Calculated properties

* Ge₃Sb₂Se₃Te₃ (space group R3m): r2SCAN+rVV10 theoretical VBM–CBM gap 0.00 eV